Simulation summary

[r2SCAN meta-GGA] SnBi2F8 in #12: hole mass 2° off the bc-plane normal = 2.2 m_e, hole mass along the b-axis = 2.4 m_e, mh* (2° from c) = 4.9 m_e
[r2SCAN+rVV10] C10H12AgN3O6 in #2: hole effective mass mh* at 2° from [010] = 15 m_e, hole mass 10° off the bc-plane normal = 40 m_e
[r2SCAN meta-GGA] NaY(NH2)4 in Cc: hole mass 16° off the bc-plane normal = 4.3 m_e, mh* (16° from c) = 9.9 m_e, hole mass along the b-axis = 12 m_e
[r2SCAN+U+rVV10] CrSrKBr6 in #163: hole eff. mass (ab plane) = 21 m_e, c-axis hole effective mass = 3.6 m_e
[r2SCAN meta-GGA] PdAgIO6 in #163: hole eff. mass (ab plane) = 2.1 m_e, c-axis hole effective mass = 1.2 m_e
[r2SCAN meta-GGA] Ag5KS3 in #190: hole eff. mass (ab plane) = 0.79 m_e, c-axis hole effective mass = 2.5 m_e
[r2SCAN meta-GGA] Mg2LiAtO6 in #146: hole eff. mass (ab plane) = 6.2 m_e, c-axis hole effective mass = 10 m_e
[r2SCAN meta-GGA] AgSbP2O8 in #147: hole eff. mass (ab plane) = 4.2 m_e, c-axis hole effective mass = 6.9 m_e
[r2SCAN meta-GGA] Rb3CaHg2F9 in P-3m1: hole eff. mass (ab plane) = 2.5 m_e, c-axis hole effective mass = 3.1 m_e
[r2SCAN meta-GGA] Mo2Ba4Na2O11 in #38: c-axis hole effective mass = 3.6 m_e, hole mass along the b-axis = 4.3 m_e, a-axis hole mass mh,a = 15 m_e
[r2SCAN meta-GGA] SrPdV2O8 in P-3m1: hole eff. mass (ab plane) = 2.2 m_e, c-axis hole effective mass = 6.4 m_e
[r2SCAN+rVV10] BaCs2I4 in #12: hole effective mass along a direction 8° from [10−1] = 0.55 m_e, hole mass along the b-axis = 1.9 m_e, hole effective mass along a direction 13° from [101] = 3.3 m_e
[r2SCAN+rVV10] OsHgCl6 in #15: mh* along [101] = 0.39 m_e, hole mass along the b-axis = 46 m_e
[r2SCAN+U] Ni2CaO4 in #13: a-axis hole mass mh,a = 2.5 m_e, effective mass of holes along c* = 9.7 m_e, hole mass along the b-axis = 14 m_e
[r2SCAN+rVV10] C36H34N2 in #2: hole band mass in a direction inclined at 4° to [100] = 0.99 m_e, mh* (19° from c) = 12 m_e
[r2SCAN+rVV10] (C2H6OS)(CH2Cl2) in #2: hole effective mass along a direction 20° from [1−10] = 6.8 m_e, mh* (16° from c) = 13 m_e, hole effective mass along a direction 5° from [110] = 22 m_e
[r2SCAN meta-GGA] WCaN3 in #12: mh* (2° from c) = 0.47 m_e, hole mass along the b-axis = 3.6 m_e, hole mass 2° off the bc-plane normal = 5.0 m_e
[r2SCAN meta-GGA] Tl6PoO6 in R-3: hole eff. mass (ab plane) = 2.9 m_e, c-axis hole effective mass = 1.3 m_e
[r2SCAN+rVV10] ordered KMgAs0.5P0.5 in #99: hole eff. mass (ab plane) = 0.58 m_e, c-axis hole effective mass = 14 m_e
[r2SCAN meta-GGA] RuTmSr2O6 in #14: hole mass along the b-axis = 2.1 m_e, a-axis hole mass mh,a = 2.3 m_e
[r2SCAN+rVV10] C10H12O3 in #4: hole mass along the b-axis = 4.5 m_e, hole effective mass along a direction 20° from [10−1] = 34 m_e
[r2SCAN+rVV10] C6H18ClN3O7S in #159: hole eff. mass (ab plane) = 15 m_e, c-axis hole effective mass = 19 m_e
[r2SCAN+rVV10] CeSrNa2Cl8 in #10: hole effective mass along a direction 7° from [101] = 1.3 m_e, hole effective mass along a direction 6° from [10−1] = 18 m_e
[r2SCAN meta-GGA] ordered Ba0.5Sr0.5BiO3 in #4: hole mass along the b-axis = 0.56 m_e, a-axis hole mass mh,a = 0.91 m_e, c-axis hole effective mass = 6.1 m_e
[r2SCAN meta-GGA] PbOs(PO4)2 in C2/m: c-axis hole effective mass = 1.0 m_e, hole mass along the b-axis = 2.9 m_e, mh* (⊥ bc plane) = 26 m_e
[r2SCAN+rVV10] ScPbCsCl6 in #149: hole eff. mass (ab plane) = 12 m_e, c-axis hole effective mass = 33 m_e
[r2SCAN+rVV10] K2CdBr2F2 in I4/mmm: hole eff. mass (ab plane) = 2.6 m_e, c-axis hole effective mass = 8.1 m_e
[r2SCAN meta-GGA] CeSrNa2F8 in #119: hole eff. mass (ab plane) = 4.7 m_e, c-axis hole effective mass = 3.9 m_e
[r2SCAN meta-GGA] hexagonal K2SiF6 in P63mc: hole eff. mass (ab plane) = 17 m_e, c-axis hole effective mass = 27 m_e
[r2SCAN+rVV10] SnPbLi2Cl8 in #2: mh* (3° from c) = 1.2 m_e, hole effective mass along a direction 20° from [1−10] = 4.7 m_e, hole effective mass along a direction 15° from [110] = 7.8 m_e
[r2SCAN+rVV10] CuLuEuTe3 in #63: a-axis hole mass mh,a = 7.3 m_e, c-axis hole effective mass = 33 m_e, hole mass along the b-axis = 33 m_e
[r2SCAN meta-GGA] barium bismuth titanate in #139: hole eff. mass (ab plane) = 1.1 m_e